Within r²SCAN, AuHg2GaTe4 (gold mercury gallium telluride) in I-4 is found to have a modulus of rigidity (Hill average) of 16.55 GPa, an E_VRH of 44.35 GPa, an elastic modulus C11 of 59.64 GPa, an elastic modulus C12 of 39.17 GPa, an elastic modulus C13 of 39.80 GPa and an elastic modulus C33 of 58.24 GPa.
Y6O6TeS2 in P-31m was studied in MACE-MPA-0 (machine-learned potential), where its modulus of rigidity (Hill average) equals 54.03 GPa, its E_VRH equals 136.1 GPa, its elastic modulus C11 equals 155.3 GPa, its elastic modulus C12 equals 61.46 GPa, its elastic modulus C13 equals 58.50 GPa and its elastic modulus C33 equals 182.5 GPa.
Within rev-vdW-DF2, Se2Br in C2/m is found to have a modulus of rigidity (Hill average) of 10.52 GPa, an E_VRH of 27.12 GPa and a VRH Poisson's ratio of 0.290.
Sc2LiGa2 in P4/mbm was studied in SevenNet-l3i5 (machine-learned potential) (remark: doubtful: it relaxed to a cell whose proportions differ from the given one's by over 8%), where its modulus of rigidity (Hill average) equals 21.72 GPa, its E_VRH equals 58.48 GPa, its elastic modulus C11 equals 83.63 GPa, its elastic modulus C12 equals 42.58 GPa, its elastic modulus C13 equals 60.96 GPa and its elastic modulus C33 equals 77.88 GPa.
Within optB88-vdW, BaHOBr in P63mc (lattice parameters set to SrHOBr values) is found to have a modulus of rigidity (Hill average) of 8.99 GPa, an E_VRH of 25.65 GPa, an elastic modulus C11 of 67.23 GPa, an elastic modulus C12 of 59.89 GPa and an elastic modulus C13 of 42.03 GPa.
Ti2MnRh2AuGa2 in P-4m2 was studied in PET-OMat-S (machine-learned potential), where its modulus of rigidity (Hill average) equals 51.54 GPa, its E_VRH equals 140.5 GPa, its elastic modulus C11 equals 252.8 GPa, its elastic modulus C12 equals 109.8 GPa, its elastic modulus C13 equals 159.7 GPa and its elastic modulus C33 equals 180.1 GPa.
Within MACE-MPA-0 (machine-learned potential), the V-Ru compound VRu7 in Fm-3m (lattice parameters set to VNi7 values) is found to have a modulus of rigidity (Hill average) of 262.5 GPa, an E_VRH of 709.1 GPa, an elastic modulus C11 of 1044 GPa, an elastic modulus C12 of 663.4 GPa, an elastic modulus C44 of 325.7 GPa and a VRH Poisson's ratio of 0.350.
BaScAgTe3 (barium scandium silver telluride) in Cmcm was studied in PET-OMAD-S (machine-learned potential), where its modulus of rigidity (Hill average) equals 19.61 GPa, its E_VRH equals 50.38 GPa, its VRH Poisson's ratio equals 0.284, its polycrystalline longitudinal elastic wave velocity vl equals 3.210 km/s, its shear sound speed (polycrystalline) equals 1.762 km/s and its Debye temperature ΘD from the average sound velocity equals 189.3 K.
Within MACE-MPA-0 (machine-learned potential), BaLaNS in Pca21 is found to have a modulus of rigidity (Hill average) of 23.79 GPa, an E_VRH of 60.43 GPa, a VRH Poisson's ratio of 0.270, a polycrystalline longitudinal elastic wave velocity vl of 4.015 km/s, a shear sound speed (polycrystalline) of 2.253 km/s and a Debye temperature ΘD from the average sound velocity of 244.2 K.
Within SevenNet-0 (machine-learned potential), YRh2AlGe (yttrium rhodium aluminum germanide) in P4/nmm is found to have a modulus of rigidity (Hill average) of 17.49 GPa, an E_VRH of 50.23 GPa, an elastic modulus C11 of 142.8 GPa, an elastic modulus C12 of 127.2 GPa, an elastic modulus C13 of 119.0 GPa and an elastic modulus C33 of 159.7 GPa.
Within PET-OMat-S (machine-learned potential), TiNi4Si5 (titanium nickel silicide) in P4/mmm is found to have a modulus of rigidity (Hill average) of 24.51 GPa, an E_VRH of 69.97 GPa, an elastic modulus C11 of 217.2 GPa, an elastic modulus C12 of 113.8 GPa, an elastic modulus C13 of 151.1 GPa and an elastic modulus C33 of 180.7 GPa.
Within MACE-MPA-0 (machine-learned potential), the Fe-Rh-Cu compound Fe2Rh5Cu in I4/mmm is found to have a modulus of rigidity (Hill average) of 98.49 GPa, an E_VRH of 255.7 GPa, an ω_max(Γ) of the simulation cell of 251.7 1/cm, a VRH Poisson's ratio of 0.298, a polycrystalline longitudinal elastic wave velocity vl of 5.732 km/s and a shear sound speed (polycrystalline) of 3.073 km/s.
Within PET-OMat-S (machine-learned potential), the Cr-Co compound Cr5Co in Cmmm is found to have a modulus of rigidity (Hill average) of 100.2 GPa, an E_VRH of 256.5 GPa, a VRH Poisson's ratio of 0.279, a polycrystalline longitudinal elastic wave velocity vl of 6.518 km/s, a shear sound speed (polycrystalline) of 3.607 km/s and a Debye temperature ΘD from the average sound velocity of 530.7 K.
the Mg-Hf-Zr-Ag compound MgHfZrAg in P4mm was studied in PET-MAD-S 1.6 (machine-learned potential), where its modulus of rigidity (Hill average) equals 30.78 GPa, its E_VRH equals 80.51 GPa, its elastic modulus C11 equals 115.6 GPa, its elastic modulus C12 equals 29.33 GPa, its elastic modulus C13 equals 62.45 GPa and its elastic modulus C33 equals 88.42 GPa.
the W-Mo compound W3Mo4 in I4/mmm was studied in r²SCAN, where its modulus of rigidity (Hill average) equals 137.5 GPa, its E_VRH equals 356.6 GPa, its elastic modulus C11 equals 510.4 GPa, its elastic modulus C12 equals 188.7 GPa, its elastic modulus C13 equals 178.6 GPa and its elastic modulus C33 equals 517.1 GPa.
Ca3Al3Ge2NbO14 in P321 (lattice parameters set to Ca3Al3Si2NbO14 values) was studied in MACE-MPA-0 (machine-learned potential), where its modulus of rigidity (Hill average) equals 39.93 GPa, its E_VRH equals 107.1 GPa, its elastic modulus C11 equals 144.8 GPa, its elastic modulus C12 equals 85.32 GPa, its elastic modulus C13 equals 85.40 GPa and its elastic modulus C33 equals 234.5 GPa.
Ti3Se in Cmcm was studied in MACE-MPA-0 (machine-learned potential), where its modulus of rigidity (Hill average) equals 51.89 GPa, its E_VRH equals 138.4 GPa, its VRH Poisson's ratio equals 0.334, its polycrystalline longitudinal elastic wave velocity vl equals 6.083 km/s, its shear sound speed (polycrystalline) equals 3.036 km/s and its Debye temperature ΘD from the average sound velocity equals 399.0 K.
Sc3Pd2Cu in P-3m1 was studied in MACE-MPA-0 (machine-learned potential), where its modulus of rigidity (Hill average) equals 36.37 GPa, its E_VRH equals 96.10 GPa, its elastic modulus C11 equals 140.4 GPa, its elastic modulus C12 equals 65.75 GPa, its elastic modulus C13 equals 62.44 GPa and its elastic modulus C33 equals 143.2 GPa.
Within r²SCAN, Ag2CdSiSe3Te in Cm (under 0.5 GPa pressure) is found to have a modulus of rigidity (Hill average) of 14.20 GPa, an E_VRH of 38.95 GPa, a VRH Poisson's ratio of 0.371, a polycrystalline longitudinal elastic wave velocity vl of 3.522 km/s and a shear sound speed (polycrystalline) of 1.594 km/s.
the Ir-Ni compound Ir8Ni3 in C2/m was studied in PET-OMat-S (machine-learned potential), where its modulus of rigidity (Hill average) equals 147.0 GPa, its E_VRH equals 379.0 GPa, its VRH Poisson's ratio equals 0.289, its polycrystalline longitudinal elastic wave velocity vl equals 5.104 km/s, its shear sound speed (polycrystalline) equals 2.779 km/s and its Debye temperature ΘD from the average sound velocity equals 386.7 K.
Within vdW-DF2, In4Al3P6Sb in R3m is found to have a modulus of rigidity (Hill average) of 31.13 GPa, an E_VRH of 77.72 GPa, an elastic modulus C11 of 97.23 GPa, an elastic modulus C12 of 31.33 GPa, an elastic modulus C13 of 24.58 GPa and an elastic modulus C33 of 107.7 GPa.
In3AlAs2Sb2 in P3m1 was studied in MACE-MPA-0 (machine-learned potential), where its modulus of rigidity (Hill average) equals 19.42 GPa, its E_VRH equals 50.92 GPa, its elastic modulus C11 equals 69.85 GPa, its elastic modulus C12 equals 35.06 GPa, its elastic modulus C13 equals 26.03 GPa and its elastic modulus C33 equals 91.87 GPa.
Within SevenNet-0 (machine-learned potential), Hf2Nb3MoN6 (hafnium niobium molybdenum nitride) in Amm2 is found to have a modulus of rigidity (Hill average) of 84.62 GPa, an E_VRH of 231.7 GPa, a VRH Poisson's ratio of 0.369, a polycrystalline longitudinal elastic wave velocity vl of 6.323 km/s, a shear sound speed (polycrystalline) of 2.880 km/s and a Debye temperature ΘD from the average sound velocity of 433.8 K.
SnGe3Si6 in R3m was studied in MACE-MPA-0 (machine-learned potential), where its modulus of rigidity (Hill average) equals 38.23 GPa, its E_VRH equals 97.86 GPa, its elastic modulus C11 equals 128.2 GPa, its elastic modulus C12 equals 45.75 GPa, its elastic modulus C13 equals 42.35 GPa and its elastic modulus C33 equals 150.1 GPa.